{"formula": "aminated monoclinic HfO2(001) bearing 3.8 μ-NH2 and 3.8 μ-OH per nm²", "case": "band of the N-H stretch of NH bonded to three Hf (one mode per cell) at the reacting site after the step N-H* + HfCl4 → N-HfCl3* + HCl, 1.1 nm² cell", "xc": "GGA-PBEsol", "remark": "the product may have lower forms", "avg. bond length (stretching bonds) [Å]": 1.026}
{"formula": "(0001) surface of β-Si3N4 bearing 6.0 NH2 and 6.0 NH per square nanometer", "case": "band of the antisymmetric C-H stretch of CH3 bonded to N (the lower in wavenumber of 2 such; 2 modes per cell) at the reacting site after the step N-H* + Mo(NtBu)2(NMe2)2 → N-Mo(NtBu)2(NMe2)* + HNMe2, 1.5 nm² cell", "xc": "r2SCAN+rVV10", "remark": "such values missed their lab check in r2SCAN+rVV10; the product may have lower forms", "harmonic frequency ω of the band's lowest-frequency mode [cm⁻¹]": 2981, "harmonic vibrational frequency of the band's highest mode [cm⁻¹]": 3005}
{"formula": "interstitial O in the subsurface of Co/Si-terminated CoSi(100)", "case": "the most weakly bound atom of an adsorbed layer of 10.3 O atoms/nm² (8 per cell), with the others left on the surface, most stable site up to 2.15 Å deep", "xc": "rev-vdW-DF2", "h_O above the clean-surface top atomic plane [Å]": -0.40, "nearest O–Si separation [Å]": 1.74, "nearest O–Co separation [Å]": 1.93, "d(O–O) to the nearest other atom of the adlayer [Å]": 2.33, "q_Bader(O) [e]": -1.46}
{"formula": "reaction Ru(PhEt)* + O* → Ru* + cyclo[C(CH2CH3)CH(O)CHCHCHCH]* on Ru(10-11)", "case": "PhEt: ethylbenzene", "xc": "rev-vdW-DF2", "remark": "the saddle is only one stage's, and another may be higher; DFT didn't follow the whole path", "Ru-C bond length in the transition state (breaking bond) [Å]": 2.40, "d(C–O) at the transition state for the incipient bond [Å]": 1.49, "magnitude of the imaginary frequency at the transition state in the rigid-slab approximation [cm⁻¹]": 29, "net QTAIM charge on the adsorbate in the transition state [e]": -0.80, "ZPE correction to the forward barrier [eV]": -0.08}
{"formula": "reaction AlCpI2* → AlCpI* + I* on Al/Co-terminated CoAl(110)", "xc": "harmonic transition-state theory on optB88-vdW//rev-vdW-DF2", "remark": "the same calculation in rev-vdW-DF2 missed its lab check on barriers; close to its periodic image, so may depend on the cell's size", "log10 of the probability of reaction per surface impingement from the gas at 300 °C": 0.0}
{"formula": "non-passivated (11-20) surface of 4H-SiC", "case": "surface Si atom (bonded to 3 C, and to O of the adsorbate; level with the adsorbate-free surface's top heavy atom; one of 2 alike) beside reacted acetic acid (split into C2H3O2 (on C and Si) and H (on C)), coverage 0.93 per nm²", "xc": "r2SCAN+rVV10", "remark": "other products may be lower", "shortest Si–C bond length [Å]": 1.82, "max. Si-C bond distance [Å]": 1.92, "substrate–adsorbate bond distance d(Si–O) [Å]": 1.68}
{"formula": "CH3Br(a) → CH3(a) + Br(a) on HfN(100)-Hf/N", "xc": "harmonic transition-state theory on r2SCAN+rVV10//rev-vdW-DF2", "remark": "the same calculation in rev-vdW-DF2 missed its lab check on barriers; no saddle, as the path falls straight to the products; a reactant or product has no intact minimum", "log10 of the reverse reaction rate per site in s⁻¹ at unit coverages and 300 °C": -12.6}
{"formula": "TaI5 adsorbed on Al-terminated Al3Ta(110) precovered with 3.6 CH3CH(CH2)CH3 per nm²", "case": "1.4 nm² cell", "xc": "rev-vdW-DF2", "remark": "this method missed its lab check on clean surfaces; the layer rearranges into a higher form than its reference, and a lower one may exist", "ΔE_ads (negative for stable adsorption) [eV]": -0.57}
{"formula": "uncovered (100) face of Si0.5Ge0.5, reconstructed into asymmetric dimers with primitive (2×2) periodicity", "case": "Cl atom (bonded to Ta; Cl-Ta 2.25 Å) of intact adsorbed TaCl5, coverage 0.82 per nm²", "xc": "r2SCAN ΔSCF on r2SCAN+rVV10 geometries", "remark": "not checked against measurements; one random arrangement of the alloy; partly dissociated, with a bond stretched by over 18%", "initial-state term of the Cl 2p3/2 core-level binding-energy shift relative to Cl with an Ta neighbour in gaseous TaCl5, averaged over 5 such atoms [eV]": 0.47}
{"formula": "clean Mo(110) surface", "case": "band of the antisymmetric C-H stretch of CH3 bonded to Si (2 modes per cell) at the reacting site after the step SiHMe3 → SiMe3* + H*, 1.1 nm² cell", "xc": "rev-vdW-DF2", "remark": "not checked against measurements; the product may have lower forms", "IR intensity per cell with the field normal to the surface [km/mol]": 2.6}
{"formula": "a shorted capacitor of tetragonal (P4mm) PbZr0.5Ti0.5O3 (001) between Ni(001) electrodes", "case": "16 cation planes thick, ending in (Zr,Ti)O2 below and PbO above, ordered alloy, fcc Ni strained to fit the film, single domain, polarized away from the top interface, planes counted from the interface that the polarization points away from", "xc": "r2SCAN+rVV10", "remark": "not checked against measurements; an interface reacted", "out-of-plane polar offset Δz(cation–anion) at cation plane 13 [Å]": 0.40, "out-of-plane polar offset Δz(cation–anion) at cation plane 14 [Å]": 0.31, "out-of-plane polar offset Δz(cation–anion) at cation plane 15 [Å]": 0.30, "out-of-plane polar offset Δz(cation–anion) at cation plane 16 [Å]": 0.22}
{"formula": "Ce-substituted perovskite SrZrO3 (1 Ce on Zr sites per 8 formula units)", "case": "stress-free, space group P-1, pseudocubic axes a ≤ b ≤ c", "xc": "LDA", "remark": "not checked against measurements", "cell parameter a [Å]": 4.070, "b [Å]": 4.081, "lattice constant c [Å]": 4.084, "formula unit volume Vfu [Å3]": 67.83, "average bond angle at the anions bridging octahedra [deg]": 152.7, "maximum deviation of the cell angles from 90° [deg]": 0.8}
{"formula": "FeSi-type RuSi", "sg": "P213", "case": "interstitial Au", "xc": "DD-RSH-CAM", "remark": "a lower state may be missing; a charge may not be stable; this method missed its lab check", "highest stable charge state [e]": 1}
{"formula": "ordered Hf0.5Zr0.5O2", "sg": "Pc", "case": "N_O-Si_Hf complex, polar orthorhombic phase, Hf and Zr in alternate (001) planes, charge +2, at a 4-fold site of O, C1 symmetry, local vibrational mode: the highest of 4, mainly a stretch of O-N", "xc": "r²SCAN", "fraction of the mode's kinetic energy on one O atom 1.37 Å from the defect N atom": 0.51, "fraction of the mode's kinetic energy localized on the defect's N atom": 0.47}
{"formula": "an N dangling bond (backed by two Si) with added F near the interface of Si3N4 on the polar faces of Al0.25Ga0.75N", "case": "1.8 Å into the amorphous Si3N4 from interface 2, the N face, (000-1), of Al0.25Ga0.75N against Si3N4", "xc": "r²SCAN", "remark": "one site in one model; one charge is only metastable; the glass itself may hold the carrier; a lower structure may be missing; a nearby site is lower; a lower state of another sort isn't counted; the same calculation in HSE06 missed its lab check", "Et − Ev (0/-1), Al0.25Ga0.75N [eV]": 3.38}
{"formula": "interstitial O near the interface of amorphous Al2O3 on amorphous In3GaZn2O8", "case": "0.3 Å into the amorphous Al2O3 from interface 1, bonded to 3 Al at charge 0, bonded to 3 Al + 1 In at charge -2", "xc": "HSE", "remark": "one site in one model; shallow levels aren't counted; the defect moves or rebonds away from this site", "lowest-formation-energy charge state with the Fermi level at the valence band edge of amorphous In3GaZn2O8 [e]": 0.00, "stable charge state at the CBM of amorphous In3GaZn2O8 [e]": -2}
{"formula": "clean Ir(111) surface after uptake of 23.6 O atoms/nm²", "case": "0.76 nm² cell", "xc": "r2SCAN+rVV10", "remark": "a rebuilt layer, which a real surface needn't reach; from a provisional projection; r2SCAN+rVV10's magnetism here may be an artefact", "baseline mean ICOHP per surviving Ir–Ir back bond, prior to modification, surface Ir that goes on to bond 1 added O [eV]": -1.42, "avg. ICOHP (Ir–Ir back bonds, intact), after modification, surface Ir bound to 1 added O [eV]": -1.58}
{"formula": "amorphous In-Ga oxide (In:Ga = 1:5)", "case": "Ga atom (bonded to 4 O; to 5 O without the defect; 2.19 Å from the defect) at an O vacancy with one H 2.8 Å away (charge -1; as H on metal; the missing O was bonded to 3 Ga; the metals nearest to the vacant site are Ga at 1.5 Å, Ga at 1.7 Å, Ga at 2.2 Å, Ga at 3.2 Å and Ga at 3.3 Å)", "xc": "r²SCAN", "remark": "not checked against measurements; a learned potential made the glass; metals trap two of the electrons, and in HSE06 such forms are almost never as stable as charge +1; without the cell's charged background, about 0.2 eV higher per unit of positive charge; with the core hole its sign may differ", "Ga 1s XPS binding energy shift (initial-state approximation) referenced to the mean of all Ga sites in the defect-free film [eV]": 0.22, "initial-state ΔBE(Ga 1s) vs. the same atom without the defect [eV]": 0.59}
{"formula": "h-boron nitride", "sg": "P63/mmc", "case": "O_N defect, net spin 0 μB at charge +1 and 1 μB at charge 0", "xc": "r²SCAN", "remark": "such energies were too low in their lab check", "vertical excitation energy from the defect level to the CBM, initial charge state 0 [eV]": 2.15, "Eem for hole capture at q = 0 (vertical, if radiative) [eV]": 2.64}
{"formula": "bixbyite indium oxide", "sg": "Ia-3", "case": "Hf_In-O_i complex, charge 0, spin 1/2, on the In site with 6 O at a mean 2.19 Å, about C1 symmetry, nucleus: In with 6 O at 2.12 to 2.27 Å, 2.58 Å from the atom with the most spin", "xc": "PBEsol on HSE06 geometries", "remark": "this charge is never the stable one; the sign means little, as η is near 1", "NQCC of ¹¹⁵In [MHz]": -150}
{"formula": "a-InGaZnO (In:Ga:Zn = 4:1:1)", "case": "Ga atom (bonded to 5 O; 2.64 Å from the defect) at an O vacancy holding one H (charge -1; as H on metal; the missing O was bonded to 3 In and 1 Zn; nearest metals In at 1.9 Å, Zn at 2.2 Å, In at 2.3 Å, In at 2.5 Å and Ga at 3.2 Å)", "xc": "HSE06 on r2SCAN geometries", "remark": "such values missed their lab check; a learned potential made the glass; it may ionize in a larger cell; metals trap two of the electrons, and in HSE06 such forms are almost never as stable as charge +1", "⁷¹Ga NMR quadrupolar coupling parameter C_Q [MHz]": 23.9}
{"formula": "gallium phosphide (GaP)", "case": "Mg_Ga-O_P complex, charge -1, spin 1/2, about Cs symmetry, nucleus: Ga with 3 P at 2.36 to 2.38 Å, with the most spin", "xc": "PBEsol on HSE06 geometries", "remark": "the isotropic part lacks core polarization", "Fermi contact term for ⁶⁹Ga [MHz]": 1508, "axial hyperfine coupling constant b of ⁶⁹Ga (with A∥ = a + 2b) [MHz]": 71.3}
{"formula": "PH3 on clean TiC(100)", "case": "coverage 0.82 per nm², intact", "xc": "r2SCAN+rVV10", "remark": "at best metastable, as a reacted form is lower in r2SCAN+rVV10", "shortest bond length between an P atom of the adsorbate and an Ti atom of the surface [Å]": 2.65, "largest change in d(P–H) from the free to the adsorbed molecule [Å]": -0.005}
{"formula": "the reaction AlH3(N(CH3)3)* → AlH2(N(CH3)3)* + H* on Al/Rh-terminated RhAl(110) precovered with 11.9 F per nm²", "case": "1.01 nm² cell", "xc": "optB88-vdW//rev-vdW-DF2", "remark": "the same calculation in rev-vdW-DF2 missed its lab check on clean surfaces' barriers; the surface itself rearranges; the layer rearranges into a lower form than its reference; an adsorbed state may be short-lived; it may split as it lands; the layer has a lower arrangement that the search missed; the saddle has no imaginary mode on a rigid slab; counts from the reactant's rearranged layer; may include a further rebuilding of the surface; the saddle is mainly another motion than the bond's breaking", "intrinsic activation energy of the surface step, from the adsorbed reactant [eV]": 0.25}